Calculated properties

Hg<sub>2</sub>Zn<sub>3</sub>Se<sub>2</sub>Te<sub>3</sub>(11-20) surface [R3m, rhombohedral], 6.5-Å-thick slab; HSE; theoretical electronic band gap 1.89 eV
CsKIn<sub>2</sub>F<sub>6</sub> [R3, rhombohedral]; DD-r²SCANH; theoretical electronic band gap 5.68 eV
PdAg<sub>2</sub>(001) surface [Pnma, orthorhombic], 9.1-Å-thick slab; GAM; theoretical electronic band gap 0.00 eV
CdZn<sub>2</sub>SSe<sub>2</sub>(100) surface [I-4m2, tetragonal], 6.0-Å-thick slab; HSE; theoretical electronic band gap 2.56 eV
Hf3ZrTi2S4Se8 [P1]; HSE06+D3(BJ) (remark: doubtful: the cell may not be fully relaxed); theoretical electronic band gap 0.84 eV
UPb2 [Cmmm], (100) surface, 4.5 Å film; r²SCAN; theoretical electronic band gap 0.00 eV
CaTcF<sub>6</sub>(110) surface [Fm-3m, cubic], 8.8-Å-thick slab; HISS+SOC; theoretical electronic band gap 0.00 eV
ScTeS<sub>2</sub> [P2<sub>1</sub>/m, monoclinic]; OFR2; theoretical electronic band gap 0.00 eV